Simulation summary

When CuTa₂Te₄ (#11) is calculated with r2SCAN+rVV10, the shear modulus is 37 GPa and the Young's modulus is 95 GPa.
When YZr₂Sn (#63) is calculated with r2SCAN+rVV10, the shear modulus is 48 GPa and the Young's modulus is 120 GPa.